{"formula": "ordered BeGeAs1.5P0.5 (11-1) surface", "sg": "C2", "case": "GeAs-terminated, with BeAs beneath, from the bulk band edges", "xc": "r²SCAN", "ionization potential [eV]": 5.3}
{"formula": "AgIn3P2Se2", "sg": "P-4m2", "case": "Sr on Ag's site, in the growth that favours it most", "xc": "r2SCAN+rVV10 with HSE06 band edges", "formation energy with Fermi level in mid gap [eV]": 1.06}
{"formula": "zincblende gallium(III) arsenide", "sg": "F-43m", "case": "(N_As–N_As) defect complex", "xc": "HSE", "binding energy (positive if they attract) (N_As(0) + N_As(0) → N_As–N_As(0)) [eV]": -0.25}
{"formula": "Sr2YAlTe5", "sg": "Cmc21", "case": "Te vacancy, site 4a at 0 0.5 0.42, in the growth that favours it most", "xc": "r2SCAN+rVV10 with HSE06 band edges", "remark": "further charges may be stable", "formation energy with Fermi level in mid gap [eV]": 1.54}
{"formula": "Ca2Bi2O2S3", "sg": "C2/m", "case": "(20-1) surface, ending in S over Bi, from the bulk band edges", "xc": "HSE", "electron affinity [eV]": 3.0}
{"formula": "rhenium(III) iodide", "sg": "P21/m", "xc": "r2SCAN+rVV10 with HSE06 band edges", "p type limit above valence band [eV]": -0.02}
{"formula": "AgPd(SO4)2 (112) surface", "sg": "C2/m", "case": "O-terminated, with O beneath, from the bulk band edges", "xc": "HSE", "electron affinity [eV]": 7.1}
{"formula": "KHfS2F", "sg": "P21/m", "xc": "r²SCAN", "nearest neighbours (Hf–F) [Å]": 1.98, "nearest neighbours (Hf–S) [Å]": 2.50, "nearest neighbours (K–F) [Å]": 2.60}
{"formula": "La2Mn3Cu9P7 (21-31) surface", "sg": "P-6", "case": "P-terminated, with Cu2P, P and LaMnCu3 beneath", "xc": "r²SCAN", "work function [eV]": 4.0}
{"formula": "cesium bismuth bromide perovskite", "case": "Se_Br, reduced coordinates (0.5, 0, 0), position 3e", "xc": "HSE", "remark": "further charges may be stable", "transition level above valence band (+1/-1) [eV]": 1.01, "transition level below conduction band (+1/-1) [eV]": 2.13}
{"formula": "Mn2CoGe", "sg": "Imm2", "case": "single barium impurity atom", "xc": "r²SCAN", "remark": "it replaces Mn; with a chemical potential of -0.17 eV for the replaced atom", "heat of solution from its element [eV]": 4.45}
{"formula": "ordered Mg0.5Cd0.5Se", "sg": "P-4m2", "case": "Va_Mg", "xc": "r2SCAN+rVV10 with HSE06 band edges", "unpaired electrons (charge +2)": 0.00, "unpaired electrons (charge -1)": 1, "unpaired electrons (charge -2)": 0.00}
{"formula": "NaVO2F2", "sg": "P21", "case": "Mo on V's site", "xc": "r2SCAN with HSE06 band edges", "remark": "further charges may be stable; Its formation energy is below zero at every Fermi level, so either the crystal takes up this defect in bulk, or a competing phase that would limit it isn't listed", "zero phonon line (hole capture at charge 0) [eV]": 2.70, "relaxation energy (hole capture at charge 0) [eV]": 0.84, "mean phonon energy (hole capture at charge 0) [meV]": 83, "lower bound on the Huang Rhys factor (hole capture at charge 0)": 10.1, "classical barrier to nonradiative capture (hole capture at charge 0) [eV]": 1.02, "emission peak if radiative (hole capture at charge 0) [eV]": 1.86}
{"formula": "chalcopyrite silver aluminium selenide (110) surface", "case": "Se-terminated, with AgAl beneath, from the bulk band edges", "xc": "HSE", "electron affinity [eV]": 4.1}
{"formula": "Mg2TeS", "sg": "P3m1", "case": "Al on Mg's site, site 1b at 1/3 2/3 0.44", "xc": "HSE", "transition level above valence band (+1/0) [eV]": 2.33, "transition level below conduction band (+1/0) [eV]": 0.07}
{"formula": "YAl0.5V0.5O3", "sg": "Pnma", "case": "statistically disordered mixed crystal", "xc": "r2SCAN+U", "mean sizes of spin moments in atomic spheres (V) [μB]": 1.50}